Calculated properties

compound	symmetry	functional	result
Au14InAl	Amm2	r²SCAN	product of resistivity and electron mean free path along the least favourable axis 13.5 ×10⁻¹⁶ Ω m²
B4NiSc	I4/mmm	r²SCAN	product of resistivity and electron mean free path along the least favourable axis 23.6 ×10⁻¹⁶ Ω m²
Ag14InZn	Amm2	r²SCAN	product of resistivity and electron mean free path along the least favourable axis 11.8 ×10⁻¹⁶ Ω m²
Pt2Sb	C2/m	r²SCAN	product of resistivity and electron mean free path along the least favourable axis 20.3 ×10⁻¹⁶ Ω m²
PdPt2Ti3	Cmmm	r²SCAN	product of resistivity and electron mean free path along the least favourable axis 12.4 ×10⁻¹⁶ Ω m²
ScHfAl2	Cmmm	r²SCAN	product of resistivity and electron mean free path along the least favourable axis 15.1 ×10⁻¹⁶ Ω m²
Co3Rh2	C2/m	r²SCAN	product of resistivity and electron mean free path along the least favourable axis 8.23 ×10⁻¹⁶ Ω m²; transport spin polarization P_t 6 %
InNTi2 MAX phase	-	r²SCAN	product of resistivity and electron mean free path along the least favourable axis 18.0 ×10⁻¹⁶ Ω m²
La2Pd4Pt2Si	I4/mmm	r²SCAN	product of resistivity and electron mean free path along the least favourable axis 41.0 ×10⁻¹⁶ Ω m²
AgCu3	C2/m	r²SCAN	product of resistivity and electron mean free path along the least favourable axis 7.77 ×10⁻¹⁶ Ω m²
Co4Mg9Sc11	Cmmm	r²SCAN	product of resistivity and electron mean free path along the least favourable axis 29.5 ×10⁻¹⁶ Ω m²; transport spin polarization P_t 40 %
Y2CuIn	P4/mmm	r²SCAN	product of resistivity and electron mean free path along the least favourable axis 17.2 ×10⁻¹⁶ Ω m²
La3Pd2Si4Zn2	Immm	r²SCAN	product of resistivity and electron mean free path along the least favourable axis 49.7 ×10⁻¹⁶ Ω m²
BaIrZnGa2	P4/mmm	r²SCAN	product of resistivity and electron mean free path along the least favourable axis 23.9 ×10⁻¹⁶ Ω m²
AlIn2Ir2NiTi3	Amm2	r²SCAN	product of resistivity and electron mean free path along the least favourable axis 164 ×10⁻¹⁶ Ω m²
Hf2RuV3	R-3m	r²SCAN	product of resistivity and electron mean free path along the least favourable axis 17.6 ×10⁻¹⁶ Ω m²